{"compound": "YRh2Zn2", "space_group": "P4/mbm", "method": "r2SCAN", "plasma frequency [eV]": 3.99, "rms Fermi velocity [×10⁵ m/s]": 6.40, "resistivity times mean free path [×10⁻¹⁶ Ω m²]": 20.4, "lowest plasma frequency [eV]": 3.01, "highest plasma frequency [eV]": 4.40, "resistivity times mean free path along best axis [×10⁻¹⁶ Ω m²]": 17.1}
{"compound": "Hf2Zr3Cu3", "space_group": "Immm", "method": "r2SCAN", "plasma frequency [eV]": 3.01, "rms Fermi velocity [×10⁵ m/s]": 2.93, "resistivity times mean free path [×10⁻¹⁶ Ω m²]": 17.4, "lowest plasma frequency [eV]": 2.41, "highest plasma frequency [eV]": 3.40, "resistivity times mean free path along best axis [×10⁻¹⁶ Ω m²]": 14.4}
{"compound": "Ca3La3Au4", "space_group": "Amm2", "method": "r2SCAN", "plasma frequency [eV]": 2.17, "rms Fermi velocity [×10⁵ m/s]": 2.34, "resistivity times mean free path [×10⁻¹⁶ Ω m²]": 27.2, "lowest plasma frequency [eV]": 1.92, "highest plasma frequency [eV]": 2.44, "resistivity times mean free path along best axis [×10⁻¹⁶ Ω m²]": 23.6}
{"compound": "SrTaO3", "space_group": "Pnma", "method": "r2SCAN", "plasma frequency [eV]": 4.94, "rms Fermi velocity [×10⁵ m/s]": 7.28, "resistivity times mean free path [×10⁻¹⁶ Ω m²]": 14.8, "lowest plasma frequency [eV]": 4.91, "highest plasma frequency [eV]": 4.97, "resistivity times mean free path along best axis [×10⁻¹⁶ Ω m²]": 14.6}
{"compound": "Ca5PdAg2", "space_group": "Pbam", "method": "r2SCAN", "plasma frequency [eV]": 3.14, "rms Fermi velocity [×10⁵ m/s]": 4.51, "resistivity times mean free path [×10⁻¹⁶ Ω m²]": 23.6, "lowest plasma frequency [eV]": 2.54, "highest plasma frequency [eV]": 3.42, "resistivity times mean free path along best axis [×10⁻¹⁶ Ω m²]": 20.3}
{"compound": "TaFe2Pd", "space_group": "P4/mmm", "method": "r2SCAN", "plasma frequency [eV]": 4.07, "rms Fermi velocity [×10⁵ m/s]": 4.37, "resistivity times mean free path [×10⁻¹⁶ Ω m²]": 14.1, "lowest plasma frequency [eV]": 4.06, "highest plasma frequency [eV]": 4.09, "resistivity times mean free path along best axis [×10⁻¹⁶ Ω m²]": 12.9}
{"compound": "SrYGa2", "space_group": "P4/mmm", "method": "r2SCAN", "plasma frequency [eV]": 4.45, "rms Fermi velocity [×10⁵ m/s]": 6.61, "resistivity times mean free path [×10⁻¹⁶ Ω m²]": 17.4, "lowest plasma frequency [eV]": 3.39, "highest plasma frequency [eV]": 4.90, "resistivity times mean free path along best axis [×10⁻¹⁶ Ω m²]": 14.4}
{"compound": "ZrTi2Ta", "space_group": "P4/mmm", "method": "r2SCAN", "plasma frequency [eV]": 3.58, "rms Fermi velocity [×10⁵ m/s]": 3.23, "resistivity times mean free path [×10⁻¹⁶ Ω m²]": 13.4, "lowest plasma frequency [eV]": 3.18, "highest plasma frequency [eV]": 3.77, "resistivity times mean free path along best axis [×10⁻¹⁶ Ω m²]": 11.9}
{"compound": "YIr3P", "space_group": "I4mm", "method": "r2SCAN", "plasma frequency [eV]": 3.51, "rms Fermi velocity [×10⁵ m/s]": 3.97, "resistivity times mean free path [×10⁻¹⁶ Ω m²]": 16.8, "lowest plasma frequency [eV]": 2.81, "highest plasma frequency [eV]": 3.81, "resistivity times mean free path along best axis [×10⁻¹⁶ Ω m²]": 14.3}
{"compound": "NbV2Ga", "space_group": "P4/mmm", "method": "r2SCAN", "plasma frequency [eV]": 2.96, "rms Fermi velocity [×10⁵ m/s]": 3.17, "resistivity times mean free path [×10⁻¹⁶ Ω m²]": 18.7, "lowest plasma frequency [eV]": 2.01, "highest plasma frequency [eV]": 3.34, "resistivity times mean free path along best axis [×10⁻¹⁶ Ω m²]": 14.7}
{"compound": "TaNb2Ir", "space_group": "Ama2", "method": "r2SCAN", "plasma frequency [eV]": 3.97, "rms Fermi velocity [×10⁵ m/s]": 4.89, "resistivity times mean free path [×10⁻¹⁶ Ω m²]": 16.0, "lowest plasma frequency [eV]": 3.95, "highest plasma frequency [eV]": 4.00, "resistivity times mean free path along best axis [×10⁻¹⁶ Ω m²]": 15.9}
{"compound": "FePtO2", "space_group": "R-3m", "method": "r2SCAN+U", "plasma frequency [eV]": 4.21, "rms Fermi velocity [×10⁵ m/s]": 8.87, "resistivity times mean free path [×10⁻¹⁶ Ω m²]": 25.1, "lowest plasma frequency [eV]": 0.54, "highest plasma frequency [eV]": 5.14, "resistivity times mean free path along best axis [×10⁻¹⁶ Ω m²]": 16.9}
{"compound": "ScTi2PtN", "space_group": "I4/mcm", "method": "r2SCAN", "plasma frequency [eV]": 2.39, "rms Fermi velocity [×10⁵ m/s]": 3.37, "resistivity times mean free path [×10⁻¹⁶ Ω m²]": 30.3, "lowest plasma frequency [eV]": 2.08, "highest plasma frequency [eV]": 2.91, "resistivity times mean free path along best axis [×10⁻¹⁶ Ω m²]": 21.9}
{"compound": "CdI2-type TiTe2", "method": "r2SCAN+rVV10", "plasma frequency [eV]": 2.73, "rms Fermi velocity [×10⁵ m/s]": 4.26, "resistivity times mean free path [×10⁻¹⁶ Ω m²]": 30.6, "lowest plasma frequency [eV]": 1.87, "highest plasma frequency [eV]": 3.07, "resistivity times mean free path along best axis [×10⁻¹⁶ Ω m²]": 24.4}
{"compound": "Ca2Ir2Zn3In", "space_group": "Cm", "method": "r2SCAN", "plasma frequency [eV]": 3.78, "rms Fermi velocity [×10⁵ m/s]": 5.42, "resistivity times mean free path [×10⁻¹⁶ Ω m²]": 20.9, "lowest plasma frequency [eV]": 2.52, "highest plasma frequency [eV]": 4.51, "resistivity times mean free path along best axis [×10⁻¹⁶ Ω m²]": 15.7}
{"compound": "La5Ag4In", "space_group": "P4/mmm", "method": "r2SCAN", "plasma frequency [eV]": 3.47, "rms Fermi velocity [×10⁵ m/s]": 4.38, "resistivity times mean free path [×10⁻¹⁶ Ω m²]": 19.9, "lowest plasma frequency [eV]": 3.04, "highest plasma frequency [eV]": 3.66, "resistivity times mean free path along best axis [×10⁻¹⁶ Ω m²]": 18.2}
{"compound": "Y4GeSb2Se", "space_group": "P2/m", "method": "r2SCAN+rVV10", "plasma frequency [eV]": 2.01, "rms Fermi velocity [×10⁵ m/s]": 5.67, "resistivity times mean free path [×10⁻¹⁶ Ω m²]": 72.1, "lowest plasma frequency [eV]": 1.86, "highest plasma frequency [eV]": 2.27, "resistivity times mean free path along best axis [×10⁻¹⁶ Ω m²]": 63.1}
{"compound": "Ra2LuIrO6", "space_group": "Fm-3m", "method": "r2SCAN", "plasma frequency [eV]": 1.54, "rms Fermi velocity [×10⁵ m/s]": 2.03, "resistivity times mean free path [×10⁻¹⁶ Ω m²]": 46.7, "spin polarisation of current [%]": -100}
{"compound": "Ca3Zn6Sn5", "space_group": "Pmmn", "method": "r2SCAN", "plasma frequency [eV]": 3.88, "rms Fermi velocity [×10⁵ m/s]": 6.50, "resistivity times mean free path [×10⁻¹⁶ Ω m²]": 22.9, "lowest plasma frequency [eV]": 2.88, "highest plasma frequency [eV]": 4.60, "resistivity times mean free path along best axis [×10⁻¹⁶ Ω m²]": 16.6}
{"compound": "Ba3Pd4As4", "space_group": "Pmmm", "method": "r2SCAN", "plasma frequency [eV]": 3.04, "rms Fermi velocity [×10⁵ m/s]": 5.18, "resistivity times mean free path [×10⁻¹⁶ Ω m²]": 29.3, "lowest plasma frequency [eV]": 2.65, "highest plasma frequency [eV]": 3.50, "resistivity times mean free path along best axis [×10⁻¹⁶ Ω m²]": 22.8}
{"compound": "Nb13Rh3", "space_group": "Amm2", "method": "r2SCAN", "plasma frequency [eV]": 4.34, "rms Fermi velocity [×10⁵ m/s]": 4.02, "resistivity times mean free path [×10⁻¹⁶ Ω m²]": 11.7, "lowest plasma frequency [eV]": 4.13, "highest plasma frequency [eV]": 4.62, "resistivity times mean free path along best axis [×10⁻¹⁶ Ω m²]": 11.2}
{"compound": "Ag2Au5Zn5", "space_group": "C2/m", "method": "r2SCAN", "plasma frequency [eV]": 7.23, "rms Fermi velocity [×10⁵ m/s]": 11.1, "resistivity times mean free path [×10⁻¹⁶ Ω m²]": 10.8, "lowest plasma frequency [eV]": 6.64, "highest plasma frequency [eV]": 7.62, "resistivity times mean free path along best axis [×10⁻¹⁶ Ω m²]": 9.95}
{"compound": "Zr2FeNi3", "space_group": "R-3m", "method": "r2SCAN", "plasma frequency [eV]": 3.21, "rms Fermi velocity [×10⁵ m/s]": 2.48, "resistivity times mean free path [×10⁻¹⁶ Ω m²]": 13.2, "lowest plasma frequency [eV]": 3.14, "highest plasma frequency [eV]": 3.35, "resistivity times mean free path along best axis [×10⁻¹⁶ Ω m²]": 11.7}
{"compound": "LaAu4Sn6", "space_group": "I-42m", "method": "r2SCAN", "plasma frequency [eV]": 2.78, "rms Fermi velocity [×10⁵ m/s]": 3.80, "resistivity times mean free path [×10⁻¹⁶ Ω m²]": 27.7, "lowest plasma frequency [eV]": 2.70, "highest plasma frequency [eV]": 2.82, "resistivity times mean free path along best axis [×10⁻¹⁶ Ω m²]": 26.0}
{"compound": "ordered BaIn0.5Ga0.5", "space_group": "P4/mmm", "method": "r2SCAN", "plasma frequency [eV]": 0.63, "rms Fermi velocity [×10⁵ m/s]": 3.36, "resistivity times mean free path [×10⁻¹⁶ Ω m²]": 462, "lowest plasma frequency [eV]": 0.63, "highest plasma frequency [eV]": 0.64, "resistivity times mean free path along best axis [×10⁻¹⁶ Ω m²]": 452}
{"compound": "Sc3ZnO", "space_group": "P63/m", "method": "r2SCAN", "plasma frequency [eV]": 1.30, "rms Fermi velocity [×10⁵ m/s]": 2.05, "resistivity times mean free path [×10⁻¹⁶ Ω m²]": 64.4, "lowest plasma frequency [eV]": 1.18, "highest plasma frequency [eV]": 1.53, "resistivity times mean free path along best axis [×10⁻¹⁶ Ω m²]": 55.1}
{"compound": "Sc6Ge2BiTe3", "space_group": "C2/m", "method": "r2SCAN", "plasma frequency [eV]": 2.70, "rms Fermi velocity [×10⁵ m/s]": 5.23, "resistivity times mean free path [×10⁻¹⁶ Ω m²]": 36.1, "lowest plasma frequency [eV]": 2.42, "highest plasma frequency [eV]": 2.97, "resistivity times mean free path along best axis [×10⁻¹⁶ Ω m²]": 30.7}
{"compound": "LaY2Ag", "space_group": "P4mm", "method": "r2SCAN", "plasma frequency [eV]": 2.82, "rms Fermi velocity [×10⁵ m/s]": 3.15, "resistivity times mean free path [×10⁻¹⁶ Ω m²]": 20.7, "lowest plasma frequency [eV]": 1.02, "highest plasma frequency [eV]": 3.38, "resistivity times mean free path along best axis [×10⁻¹⁶ Ω m²]": 14.6}
{"compound": "VCo3", "space_group": "P63/mmc", "method": "r2SCAN", "plasma frequency [eV]": 2.80, "rms Fermi velocity [×10⁵ m/s]": 2.12, "resistivity times mean free path [×10⁻¹⁶ Ω m²]": 17.2, "lowest plasma frequency [eV]": 2.43, "highest plasma frequency [eV]": 2.96, "resistivity times mean free path along best axis [×10⁻¹⁶ Ω m²]": 16.9}
{"compound": "TiNiRuZn", "space_group": "Pmmm", "method": "r2SCAN", "plasma frequency [eV]": 2.79, "rms Fermi velocity [×10⁵ m/s]": 4.44, "resistivity times mean free path [×10⁻¹⁶ Ω m²]": 30.1, "lowest plasma frequency [eV]": 2.45, "highest plasma frequency [eV]": 3.34, "resistivity times mean free path along best axis [×10⁻¹⁶ Ω m²]": 22.1}
{"compound": "Sr3Pd3In8", "space_group": "C2/m", "method": "r2SCAN", "plasma frequency [eV]": 3.44, "rms Fermi velocity [×10⁵ m/s]": 5.29, "resistivity times mean free path [×10⁻¹⁶ Ω m²]": 23.6, "lowest plasma frequency [eV]": 2.55, "highest plasma frequency [eV]": 4.23, "resistivity times mean free path along best axis [×10⁻¹⁶ Ω m²]": 16.3}
{"compound": "Sr2PdCu4Sb3", "space_group": "P-4m2", "method": "r2SCAN", "plasma frequency [eV]": 3.52, "rms Fermi velocity [×10⁵ m/s]": 6.47, "resistivity times mean free path [×10⁻¹⁶ Ω m²]": 27.5, "lowest plasma frequency [eV]": 1.85, "highest plasma frequency [eV]": 4.11, "resistivity times mean free path along best axis [×10⁻¹⁶ Ω m²]": 21.1}